DFT results

clean TiN(100) surface, reaction Mo(PhEt)2 → Mo(PhEt)* + PhEt* (Mo(PhEt)2 = bis(ethylbenzene)molybdenum) at a full inhibitor layer of butylphosphonic acid (bound by BuPO3H2 → PC4H10O3* + ½ H2; 5.6 per nm²), surface cell area 1.78 nm², p = 10 Pa / transition-state theory on rev-vdW-DF2//r2SCAN+rVV10 (remark: not checked against measurements; a surface atom is drawn up, over an unknown barrier; from a constrained structure, not a true saddle; its electronic state is in doubt; the final products' energy is unknown; the inhibitors move aside, over an unknown barrier; with estimated vibrations) / log10 of net reaction events per site per second at 150 °C, disregarding competing reactions -131.0 / log10 of net reaction events per site per second at 250 °C, disregarding competing reactions -106.3 / log10 of net reaction events per site per second at 350 °C, disregarding competing reactions -89.5
bare Ru(0001), reaction [C4H7O]* + Hf(NMe2)4 → NMe2* + [C4H7O]Hf(NMe2)3* (Hf(NMe2)4 = tetrakis(dimethylamido)hafnium) at a full inhibitor layer of butanal (bound by butanal → C4H7O* + ½ H2; 3.8 per nm²), less one molecule per cell,, 1.57 nm² cell, gas at 10 Pa / transition-state theory on rev-vdW-DF2//r2SCAN+rVV10 (remark: not checked against measurements; from a constrained structure, not a true saddle; the product can fall back, so it assumes a further step that takes 1 s; with estimated vibrations) / log10 of net reaction events per site per second at 150 °C, disregarding competing reactions -5.8 / log10 of net reaction events per site per second at 250 °C, disregarding competing reactions -6.3 / log10 of net reaction events per site per second at 350 °C, disregarding competing reactions -8.1
amorphous SiO2 with 4.1 OH per nm², reaction hexyne → C6H10(HO)* (in which the surface's Si-O bond parts, with what it took from the surface in brackets; hexyne = 3-hexyne), 1.45 nm² cell, gas at 10 Pa / transition-state theory on optB88-vdW//r2SCAN+rVV10 (remark: r2SCAN+rVV10 missed its lab check on sticking probabilities; one patch of a glass that a learned potential made; the slab has a lower form; with estimated vibrations) / log10 of net reaction events per site per second at 150 °C, disregarding competing reactions -12.6 / log10 of net reaction events per site per second at 250 °C, disregarding competing reactions -10.4 / log10 of net reaction events per site per second at 350 °C, disregarding competing reactions -8.9 / log10 of net reaction events per site per second at 450 °C, disregarding competing reactions -8.0
a-HfO2 slab with 6.7 surface OH per nm², reaction benzotriazole → C6H4N3* + H* (by N-H scission), surface cell area 1.19 nm², p = 10 Pa / transition-state theory on ωB97M-V//r2SCAN+rVV10 (remark: r2SCAN+rVV10 missed its lab check on sticking probabilities; one patch of a glass that a learned potential made; the product can fall back, so it assumes a further step that takes 1 s) / log10 of net reaction events per site per second at 150 °C, disregarding competing reactions -1.1 / log10 of net reaction events per site per second at 250 °C, disregarding competing reactions -1.2 / log10 of net reaction events per site per second at 350 °C, disregarding competing reactions -2.9 / log10 of net reaction events per site per second at 450 °C, disregarding competing reactions -4.6
pristine Co(0001), reaction [C6H5N]H* + Hf(NMe2)4 → [C6H5N]Hf(NMe2)3* + HNMe2 (Hf(NMe2)4 = tetrakis(dimethylamido)hafnium) at a full inhibitor layer of aniline (bound by aniline → C6H6N* + ½ H2; 2.0 per nm²), surface cell area 1.47 nm², p = 10 Pa / transition-state theory on r2SCAN+rVV10 (remark: not checked against measurements; an unconfirmed saddle; the separated products may be too high; with estimated vibrations) / log10 of net reaction events per site per second at 150 °C, disregarding competing reactions -6.3 / log10 of net reaction events per site per second at 250 °C, disregarding competing reactions -6.1 / log10 of net reaction events per site per second at 350 °C, disregarding competing reactions -6.0
amorphous Si3N4 with surface densities of 4.3 NH2 and 4.3 NH per nm², reaction N-H* + MoCl5 → N-MoCl4* + HCl at a full inhibitor layer of benzoic acid (bound by PhCOOH + NH2* → C7H5O2* + NH3; 4.3 per nm²), surface cell area 1.16 nm², p = 10 Pa / transition-state theory on optB88-vdW//r2SCAN+rVV10 (remark: not checked against measurements; a higher saddle may lie on the way; an unconfirmed saddle; its edge-sharing tetrahedra may be unusually reactive; one patch of a glass that a learned potential made; the by-product is still bonded; the slab has a lower form; with estimated vibrations) / log10 of net reaction events per site per second at 250 °C, disregarding competing reactions -20.0 / log10 of net reaction events per site per second at 400 °C, disregarding competing reactions -16.0 / log10 of net reaction events per site per second at 550 °C, disregarding competing reactions -13.4
pristine W(110), reaction HfCp(NMe2)3 → C11H22HfN3* + H* (by C-H scission; HfCp(NMe2)3 = (cyclopentadienyl)tris(dimethylamido)hafnium) at a full inhibitor layer of octylphosphonic acid (bound by OctPO3H2 → PC8H18O3* + ½ H2; 5.4 per nm²), less one molecule per cell,, surface cell area 1.48 nm², p = 10 Pa / transition-state theory on r2SCAN+rVV10 (remark: not checked against measurements; a surface atom is drawn up, over an unknown barrier; from a constrained structure, not a true saddle; the final products' energy is unknown; the reference layer relaxed to a lower form; with estimated vibrations) / log10 of net reaction events per site per second at 150 °C, disregarding competing reactions -100.4 / log10 of net reaction events per site per second at 250 °C, disregarding competing reactions -82.6 / log10 of net reaction events per site per second at 350 °C, disregarding competing reactions -70.4
Si(100)-(2×1):H with one H per dimer atom, reaction Si-H* + Hacac → Si-acac* + H2 (Hacac = acetylacetone (enol)), surface cell area 1.18 nm², p = 10 Pa / transition-state theory on optB88-vdW//r2SCAN+rVV10 (remark: r2SCAN+rVV10 missed its lab check on sticking probabilities; a higher saddle may lie on the way) / log10 of net reaction events per site per second at 150 °C, disregarding competing reactions -9.4 / log10 of net reaction events per site per second at 250 °C, disregarding competing reactions -7.7 / log10 of net reaction events per site per second at 350 °C, disregarding competing reactions -6.5 / log10 of net reaction events per site per second at 450 °C, disregarding competing reactions -5.7
bare Mo(110), reaction C5H14NSi* + H2O → SiMe3(NMe2) + OH* at a full inhibitor layer of (dimethylamino)trimethylsilane (bound by SiMe3(NMe2) → SiC5H14N* + ½ H2; 2.0 per nm²), 1.54 nm² cell, gas at 10 Pa / transition-state theory on rev-vdW-DF2//r2SCAN+rVV10 (remark: r2SCAN+rVV10 missed its lab check on layers' densities and losses; includes a rearrangement of the surface; the loss may only thin the layer) / log10 of net reaction events per site per second at 150 °C, disregarding competing reactions -0.6 / log10 of net reaction events per site per second at 250 °C, disregarding competing reactions -0.2 / log10 of net reaction events per site per second at 350 °C, disregarding competing reactions 0.1 / log10 of net reaction events per site per second at 450 °C, disregarding competing reactions 0.3
pristine Cu(111), reaction CF3C2H4SH → C3H4F3S* + H* (by S-H scission), surface cell area 0.88 nm², p = 10 Pa / transition-state theory on optB88-vdW//r2SCAN+rVV10 (remark: r2SCAN+rVV10 missed its lab check on sticking probabilities; assumes that the H is carried off) / log10 of net reaction events per site per second at 150 °C, disregarding competing reactions 3.6 / log10 of net reaction events per site per second at 250 °C, disregarding competing reactions 2.9 / log10 of net reaction events per site per second at 350 °C, disregarding competing reactions 2.4 / log10 of net reaction events per site per second at 450 °C, disregarding competing reactions 2.0
amorphous Al2O3 with 7.2 OH per nm², reaction O-H* + MoCl5 → O-MoCl4* + HCl at a full inhibitor layer of 1-octanethiol (bound by OctSH + OH* → C8H17S* + H2O; 4.5 per nm²), less one molecule per cell,, 1.11 nm² cell, gas at 10 Pa / transition-state theory on rev-vdW-DF2//r2SCAN+rVV10 (remark: not checked against measurements; no saddle was found; one patch of a glass that a learned potential made; the products lie above the transition state; the slab has a lower form; with estimated vibrations) / log10 of net reaction events per site per second at 250 °C, disregarding competing reactions -9.0 / log10 of net reaction events per site per second at 400 °C, disregarding competing reactions -6.6 / log10 of net reaction events per site per second at 550 °C, disregarding competing reactions -5.1
amorphous WO3 with 4.1 OH per nm² (a model of tungsten's native oxide), reaction [C2H3O2]* + Ru(tmm)(CO)3 → [C2H3O2]Ru(tmm)(CO)2* + CO (Ru(tmm)(CO)3 = tricarbonyl(trimethylenemethane)ruthenium) at a full inhibitor layer of acetic acid (bound by AcOH + OH* → C2H3O2* + H2O; 3.4 per nm²), less one molecule per cell,, 1.46 nm² cell, gas at 10 Pa / transition-state theory on optB88-vdW//r2SCAN+rVV10 (remark: not checked against measurements; an unconfirmed saddle; one patch of a glass that a learned potential made; with estimated vibrations) / log10 of net reaction events per site per second at 150 °C, disregarding competing reactions -13.8 / log10 of net reaction events per site per second at 250 °C, disregarding competing reactions -11.3 / log10 of net reaction events per site per second at 350 °C, disregarding competing reactions -9.5